Simulation summary

Q: What does r2SCAN+rVV10 give for monoclinic C8H8Ag2N6O7S [Cc]?
A: The EFG tensor eigenvalue Vzz for S is -23.3 ×10²¹ V/m², the (Vxx − Vyy)/Vzz at the S site is 0.73, the magnitude of CQ(S) is 39.1 MHz and the highest nuclear quadrupole resonance frequency of sulfur is 21.2 MHz.

Task: estimate the r2SCAN+U result for monoclinic Mg2FeTa2O8 [C2/c].
Answer: magnetic moment per atom 0.31 μ_B/atom

Q: What does r2SCAN meta-GGA give for orthorhombic ordered TiGe0.5Si1.5 [Pmmn]?
A: The C11 is 275 GPa, the C12 is 95.3 GPa, the C13 is 64.5 GPa, the C22 is 311 GPa, the C23 is 61.0 GPa and the C33 is 181 GPa.

Q: What does r2SCAN meta-GGA give for tetragonal Ag2MnAsS4 [I-4]?
A: The electronic DOS at the Fermi energy is 0.019 per eV per atom.

Q: What does r2SCAN+rVV10 give for monoclinic Rb2SrSn2S4 [C2/m]?
A: The formation energy relative to the convex hull is 36 meV per atom, the E_coh is 3.81 eV atom⁻¹, the mass per unit volume is 3.89 g/cm3 and the ΔHf (incl. SOC) is -1.267 eV atom⁻¹.

Q: What does r2SCAN meta-GGA give for tetragonal SrRh2SnBi [P4/nmm]?
A: The Re εr at 633 nm wavelength is -3.1 and the absorptive part ε2 of the complex permittivity for 633 nm light is 12.

Q: What does r2SCAN meta-GGA give for orthorhombic VWAl [Cmcm]?
A: The worst-axis ρ0λ is 19.5 ×10⁻¹⁶ Ω m².

Task: estimate the r2SCAN meta-GGA result for tetragonal Ni3CuBe2 [P4/mmm].
Answer: mean Bader effective charge QB of Ni -1.05 e, mean Bader effective charge QB of Cu 0.03 e and mean Bader effective charge QB of Be 1.56 e

Q: What does GW (G0W0@r2SCAN) give for tetragonal ZnBeTe2 [I-42d]?
A: The calculated Eg is 3.16 eV.

Task: estimate the r2SCAN meta-GGA result for tetragonal Sr2CaZn2 [P4/mbm].
Answer: Zn 3d electron count per atom (filled states) 10 and occupied Zn 3d band centre relative to EF -7.33 eV

Task: estimate the r2SCAN meta-GGA result for orthorhombic KSnO(PO4) [Pna2_1].
Answer: conduction-band effective mass along c 0.44 m_e, effective mass of electrons along the crystallographic b axis 0.48 m_e and a-axis electron effective mass 0.53 m_e

Q: What does r2SCAN meta-GGA give for orthorhombic NaAuGe [Imm2]?
A: The C44 is 24.7 GPa, the C55 is 29.4 GPa and the C66 is 19.2 GPa.

Task: estimate the r2SCAN meta-GGA result for hexagonal SrPd3Sn2 [P6/mmm].
Answer: DOS at the Fermi level (SOC included) 0.49 per eV per atom

Q: What does r2SCAN+rVV10 give for monoclinic Tl2ErBiS4 [P2/m]?
A: The mean Bader effective charge QB of Tl is 0.61 e, the mean Bader effective charge QB of Er is 1.96 e, the mean Bader effective charge QB of Bi is 1.37 e and the mean Bader effective charge QB of S is -1.14 e.

Task: estimate the r2SCAN meta-GGA result for tetragonal Mg2Pd2Bi [P4/mbm].
Answer: unscreened free-electron (Drude) plasma energy 5.90 eV, unscreened plasma energy (minimum over polarisation directions) 5.06 eV, lowest plasmon energy 7.07 eV, plasmonic FOM (−Re ε/Im ε) at 633 nm 0.96, solar absorptance αs (opaque) 28 % and luminous transmittance T_lum for a 10 nm thin film 27 %

Q: What does r2SCAN meta-GGA give for trigonal CaYCu2Si2 [P-3m1]?
A: The Re εr at 633 nm wavelength is -9.2 and the absorptive part ε2 of the complex permittivity for 633 nm light is 13.